{"compound": "orthorhombic RbTlF₂", "space_group": "Amm2, no. 38", "system": "superlattice, 3/3 stacking", "method": "r2SCAN+rVV10", "ρ [g/cc]": 6.369, "average nearest-neighbor distance [Å]": 2.577, "unit-cell parameter a [Å]": 4.035, "length of lattice vector b [Å]": 3.659, "cell length c [Å]": 34.73, "mean separation ⟨d⟩ between thallium and its 5 closest neighbors [Å]": 2.702}
{"compound": "rhombohedral magnesium zirconate", "space_group": "R3c, no. 161", "method": "r2SCAN", "ρ [g/cc]": 4.736, "average nearest-neighbor distance [Å]": 2.041, "unit-cell parameter a [Å]": 5.284, "cell length c [Å]": 14.23, "mean separation ⟨d⟩ between zirconium and its 3 closest neighbors [Å]": 2.040}